DFT results

one He atom on free-standing monolayer h-BN with a six-atom hole (one ring) whose 6 rim atoms each carry one H
functional: transition-state theory on HSE06-D3(BJ) on r2SCAN+rVV10 geometries
remark: not checked against measurements; rough, by a factor of ten or more; no tunnelling
log10 of the number of permeation-barrier crossings per pore per second from feed gas at 1 bar and 25 °C: -2.0
log10 of the number of permeation-barrier crossings per pore per second from feed gas at 1 bar and 400 °C: 3.1

one Cl atom on free-standing pristine hexagonal bilayer SiO2
functional: transition-state theory on r2SCAN+rVV10
remark: not checked against measurements; the atom probably desorbs more easily than it passes; rough, by a factor of ten or more; no tunnelling
log₁₀(k/s⁻¹) for through-sheet barrier crossing from the landing site at 25 °C: 0.7
log10 of the prefactor for crossing the barrier through the sheet in s⁻¹ (from where it lands, 25 °C): 11.0
log₁₀(k/s⁻¹) for through-sheet barrier crossing from the landing site at 400 °C: 6.5
log10 of the prefactor for crossing the barrier through the sheet in s⁻¹ (from where it lands, 400 °C): 11.0

single HCl molecule on a free-standing nanoporous h-BN monolayer (one N and its three nearest neighbours removed, 6 pore-edge atoms substituted by O)
functional: transition-state theory on rev-vdW-DF2 on r2SCAN+rVV10 geometries
remark: not checked against measurements; rough, by a factor of ten or more; no tunnelling
log10 of the number of permeation-barrier crossings per pore per second from feed gas at 1 bar and 25 °C: -23.4
log10 of the number of permeation-barrier crossings per pore per second from feed gas at 1 bar and 400 °C: -7.6

one H2O molecule on free-standing pristine monolayer InSe
functional: transition-state theory on rev-vdW-DF2 on r2SCAN+rVV10 geometries
remark: not checked against measurements; bonds of the sheet break open; rough, by a factor of ten or more; no tunnelling
log10 of the number of permeation-barrier crossings per pore per second from feed gas at 1 bar and 25 °C: -23.9
log10 of the number of permeation-barrier crossings per pore per second from feed gas at 1 bar and 400 °C: -8.1

HCl/graphene (one molecule, free-standing sheet, one C6 ring missing, 6 rim C replaced by O)
functional: transition-state theory on r2SCAN+rVV10
remark: not checked against measurements; rough, by a factor of ten or more; no tunnelling
log10 of the number of permeation-barrier crossings per pore per second from feed gas at 1 bar and 25 °C: -3.9
decadic logarithm of the pre-exponential factor for sheet penetration (s⁻¹ per opening, free-gas reference at 1 bar, 25 °C): 3.9
log10 of the number of permeation-barrier crossings per pore per second from feed gas at 1 bar and 400 °C: 1.1
decadic logarithm of the pre-exponential factor for sheet penetration (s⁻¹ per opening, free-gas reference at 1 bar, 400 °C): 4.5

pristine freestanding hexagonal SiO2 bilayer with one CH4 molecule on it
functional: transition-state theory on RPBE-D3(0) on r2SCAN+rVV10 geometries
remark: not checked against measurements; rough, by a factor of ten or more; no tunnelling
log10 of the number of permeation-barrier crossings per pore per second from feed gas at 1 bar and 25 °C: -32.3
log10 of the number of permeation-barrier crossings per pore per second from feed gas at 1 bar and 400 °C: -11.4

isolated F atom on suspended monolayer h-BN with one B monovacancy
functional: transition-state theory on RPBE-D3(0) on r2SCAN+rVV10 geometries
remark: not checked against measurements; only between two bound sites, not for getting free; leaving the opening costs more; rough, by a factor of ten or more; no tunnelling
log₁₀(k/s⁻¹) for through-sheet barrier crossing from the landing site at 25 °C: -5.6
log₁₀(k/s⁻¹) for through-sheet barrier crossing from the landing site at 400 °C: 4.5

one He atom on free-standing monolayer 1H-MoS2 with two neighbouring S vacancies in the upper face
functional: transition-state theory on RPBE-D3(0) on r2SCAN+rVV10 geometries
remark: not checked against measurements; rough, by a factor of ten or more; no tunnelling
log10 of the number of permeation-barrier crossings per pore per second from feed gas at 1 bar and 25 °C: -82.8
log10 of the number of permeation-barrier crossings per pore per second from feed gas at 1 bar and 400 °C: -33.0

one Ar atom on free-standing graphene with a 21.8° tilt boundary of pentagons and heptagons
functional: transition-state theory on r2SCAN+rVV10
remark: not checked against measurements; bonds of the sheet break open; rough, by a factor of ten or more; no tunnelling
log10 of the number of permeation-barrier crossings per pore per second from feed gas at 1 bar and 25 °C: -253.1
decadic logarithm of the pre-exponential factor for sheet penetration (s⁻¹ per opening, free-gas reference at 1 bar, 25 °C): 5.0
log10 of the number of permeation-barrier crossings per pore per second from feed gas at 1 bar and 400 °C: -109.0
decadic logarithm of the pre-exponential factor for sheet penetration (s⁻¹ per opening, free-gas reference at 1 bar, 400 °C): 5.3

one Ne atom on free-standing pristine monolayer 1H-MoS2
functional: transition-state theory on rev-vdW-DF2 on r2SCAN+rVV10 geometries
remark: not checked against measurements; rough, by a factor of ten or more; no tunnelling
log10 of the number of permeation-barrier crossings per pore per second from feed gas at 1 bar and 25 °C: -131.0
log10 of the number of permeation-barrier crossings per pore per second from feed gas at 1 bar and 400 °C: -54.8

one He atom on free-standing monolayer 1T-HfS2 with one S vacancy in the upper face
functional: transition-state theory on r2SCAN+rVV10
remark: not checked against measurements; rough, by a factor of ten or more; no tunnelling
log10 of the number of permeation-barrier crossings per pore per second from feed gas at 1 bar and 25 °C: -32.5
decadic logarithm of the pre-exponential factor for sheet penetration (s⁻¹ per opening, free-gas reference at 1 bar, 25 °C): 5.9
log10 of the number of permeation-barrier crossings per pore per second from feed gas at 1 bar and 400 °C: -10.7
decadic logarithm of the pre-exponential factor for sheet penetration (s⁻¹ per opening, free-gas reference at 1 bar, 400 °C): 6.3